1. (010) orthorhombic ZrTiSi4 surface (space group Amm2, No. 38), 5.4 Å film: optB88-vdW density of states within about 0.2 eV of the Fermi energy 0.804 states/eV per atom
2. HfTaTe4 (space group P2/m), sheet, 1 layer: GGA-PBEsol density of states within about 0.2 eV of the Fermi energy 0.516 states/eV per atom
3. tetragonal Li2FeCoP2 (space group P-4m2, No. 115): GGA-PBEsol density of states within about 0.4 eV of the Fermi energy 0.316 states/eV per atom
4. CdZn2S2Se (space group P3m1), (11-20) surface, 5.9 Å film: PBE+D3(BJ) (remark: doubtful: it includes the strain energy of another functional's geometry) surface energy γ 0.5 J/m^2
5. (110) B3 aluminum arsenide surface, 4.1 Å film: r2SCAN+rVV10 E_vac − E_CBM 3.7 eV; vs measured: AlAs (F-43m): electron affinity = 3.5 eV (300 K)
6. cubic SrTiO3 (space group Pm-3m): r²SCAN computed widest band gap in the vicinity of the Fermi level 2.227 eV, computed occupied-unoccupied gap 2.227 eV; vs measured: band gap = 3.25 eV (cubic perovskite)
7. (110) tetragonal manganese aluminum surface (space group P4/mmm, No. 123), 15.5 Å film: GGA-PBEsol average nearest-neighbor distance ⟨dNN⟩ 2.569 angstrom, film thickness t from the outermost nuclear positions 13.70 angstrom, shortest interatomic distance 2.528 angstrom
8. trigonal molybdenum sulfide selenide (space group P-3m1, No. 164), sheet, 2 layers: PBE+D3(BJ) ionization potential 5.8 eV